tetragonal LaPd2Ti (P4/mmm, tetragonal), lattice parameters set to LaScPd2 values | r²SCAN | density of states within about 0.2 eV of the Fermi level: 1.083 states/eV per atom | Drude plasma energy (mean over directions): 4.435 eV | Drude plasma energy (in the basal plane): 4.872 eV | Drude plasma energy (along c): 3.396 eV | resistivity times mean free path, ρλ (mean over directions): 10.60 10⁻¹⁶ Ω m² | resistivity times mean free path, ρλ (in the basal plane): 9.238 10⁻¹⁶ Ω m²
rhombohedral CoLa2NiS6 (R-3, rhombohedral) | GGA-PBEsol | density of states within about 0.2 eV of the Fermi level: 0.581 states/eV per atom | shear modulus (Hill average): 20.78 GPa | Young's modulus (Hill average): 58.55 GPa | elastic constant C11: 141.7 GPa | elastic constant C12: 110.2 GPa | elastic constant C13: 81.98 GPa